First-principles data

At the r2SCAN+rVV10 level, the reaction Ga* + 3 F* + 2 HCOOH(g) → Ga vacancy + GaF(HCOO)2(g) + 2 HF(g) at a top Ga atom (originally bonded to 5 F) on GaF3 in amorphous form (1.39 nm² cell) (remark: this method missed its lab check on which materials etch; one site of one small amorphous model) shows an overall reaction energy per atom removed of 2.49 eV. According to rev-vdW-DF2//r2SCAN+rVV10, the etch reaction InF3(s) + 2 CH3SH(g) → InF(SCH3)2(g) + 2 HF(g) of InF3 (bulk) in R-3c (remark: only r2SCAN+rVV10 has a lab check's verdict) has an overall reaction energy per atom removed of 2.06 eV. According to rev-vdW-DF2//r2SCAN+rVV10, the etch reaction Mo(s) + 2 CO(g) → Mo(CO)2(g) of solid molybdenum in Im-3m (remark: not checked against measurements) has an overall reaction energy per atom removed of 3.24 eV. According to rev-vdW-DF2//r2SCAN+rVV10, the etch reaction 1/2 Sc2O3(s) + 3 CF3COOH(g) → Sc(CF3COO)3(g) + 1.5 H2O(g) of Sc2O3 (bulk) in Ia-3 (remark: only r2SCAN+rVV10 has a lab check's verdict) has an overall reaction energy per atom removed of 0.71 eV. At the r2SCAN+rVV10 level, the reaction Zr* + 4 F* + H2(g) → Zr vacancy + ZrHF3(g) + HF(g) at a top Zr atom (originally bonded to 6 F) on ZrF4 in amorphous form (1.39 nm² cell) (remark: this method missed its lab check on which materials etch; one site of one small amorphous model) shows an overall reaction energy per atom removed of 5.23 eV. At the RPBE//r2SCAN+rVV10 level, the etch reaction LaCl3(s) + 2 H(Me2amd)(g) → LaCl(Me2amd)2(g) + 2 HCl(g) (Me2amd = N,N'-dimethylacetamidinate) of LaCl3 (bulk) in P63/m (remark: only r2SCAN+rVV10 has a lab check's verdict) shows an overall reaction energy per atom removed of 2.52 eV. According to HSE06-D3(BJ)//r2SCAN+rVV10, the etch reaction MnCl2(s) + H2(g) → MnHCl(g) + HCl(g) of MnCl2 (bulk) in R-3m (remark: only r2SCAN+rVV10 has a lab check's verdict) has an overall reaction energy per atom removed of 4.05 eV. According to r2SCAN+rVV10, the reaction Ge* + 4 Hacac(g) → Ge vacancy holding 4 H + Ge(acac)4(g) at a top Ge atom (originally bonded to 5 O) on uncovered (110) surface of GeO2 in the rutile structure (1.43 nm² cell) (remark: this method missed its lab check on which materials etch; sensitive to the slab's thickness) has an overall reaction energy per atom removed of -1.14 eV. According to rev-vdW-DF2//r2SCAN+rVV10, the reaction Sn* + 4 F* + 4 CH3COOH(g) → Sn vacancy + Sn(CH3COO)4(g) + 4 HF(g) at a top Sn atom (originally bonded to 6 F) on (001) SnF4 (1.65 nm² cell) (remark: r2SCAN+rVV10 missed its lab check on which materials etch) has an overall reaction energy per atom removed of 2.75 eV. According to r2SCAN+rVV10, the reaction Sn* + 4 F* + Ga(NMe2)3(g) → Sn vacancy + SnF3(NMe2)(g) + GaF(NMe2)2(g) at a top Sn atom (originally bonded to 5 O and 1 F) on fluorinated (110) face of rutile-phase SnO2 carrying 9.3 fluorine atoms per square nanometer (1.29 nm² cell) (remark: this method missed its lab check on which materials etch; sensitive to the slab's thickness) has an overall reaction energy per atom removed of 5.55 eV. According to r2SCAN+rVV10, the etch reaction YF3(s) + CO(g) → YF3(CO)(g) of YF3 (bulk) in Pnma has an overall reaction energy per atom removed of 4.27 eV. At the r2SCAN+rVV10 level, the reaction Zr* + 4 F* + 4 Si(CH3)3(OCH3)(g) → Zr(OCH3)4(g) + 4 SiF(CH3)3(g) at the added Zr atom (originally bonded to 6 F) on β-ZrF4(100) + 1 ZrF4 unit (1.54 nm² cell) (remark: this method missed its lab check on which materials etch) shows an overall reaction energy per atom removed of 1.79 eV.